First-principles data

crystal  symmetry  theory  volume [Å³/atom]
Pb2SeTe  P3m1  PET-OMat-S (machine-learned potential)  40.9